Computed values

compound & space group & case & functional & WF [eV] \\
\hline
Y₃Pd₄Ga₇ & C2/m & (010) face & r2SCAN+rVV10 & 4.2 \\
ScTaRu₂ & Fm-3m & (110) face & r2SCAN+rVV10 & 4.4 \\
La₃CuSn₂ & Pnma & (013) face & r2SCAN+rVV10 & 3.3 \\
Hf₂Al & I4/mcm & (103) face & r²SCAN & 3.8 \\
NaMg₄Pd₅ & P4/mmm & (001) face & GGA-PBEsol & 2.1 \\
YCuAs₂ & P4/nmm & (112) face & r²SCAN & 4.3 \\
Sc4Te4Se & C2/m & (201) surface & r²SCAN & 4.0 \\
CaB₁₂ (calcium dodecaboride) & Fm-3m & (110) face & r²SCAN & 3.8 \\